Calculated properties

a rearranged form of amorphous SiO2 with F, after adsorbing 4.1 HF per nm² (1.45 nm² cell) was studied in r²SCAN+rVV10 (remark: a rebuilt layer, which a real surface needn't reach; from a provisional projection; one patch of a glass that a learned potential made), where its pre-modification ⟨ICOHP(Si–O)⟩ over unbroken backbonds of outward-displaced surface Si coordinated by 1 added F equals -9.15 eV and its mean ICOHP after surface treatment for the intact silicon–oxygen back bonds of a lifted surface Si attached to 1 added F equals -9.06 eV. Within r²SCAN+rVV10, initially clean a-Al2O3 after O → 2 Br exchange at 5.4 O sites per nm² (A = 1.11 nm² per surface cell) (remark: a rebuilt layer, which a real surface needn't reach; from a provisional projection; one patch of a glass that a learned potential made; the slab may be too thin) is found to have a mean ICOHP of the intact Al–O back bonds before modification, for surface Al bonded to 1 Br of the added atoms of -5.68 eV and a post-modification mean ICOHP of surviving back bonds to O at surface Al bonded to 1 added Br of -4.76 eV.